Simulation summary

When the Cu interstitial (Cuᵢ) in m-ZrO₂ is calculated with the study of a defect in HSE06 (with r2SCAN's lattice and size correction), the donor ionisation energy EC − ED calculated with HSE06 is 0.63 eV, the defect acceptor ionization energy EA − EV calculated with HSE06 is 4.63 eV and the distance of the deepest charge transition level from the closer band edge, calculated with HSE06 is 2.47 eV.
We ran r2SCAN meta-GGA on orthorhombic Ti₅VIr₆ (space group No. 71) and found that its theoretical VBM–CBM gap is 0.00 eV.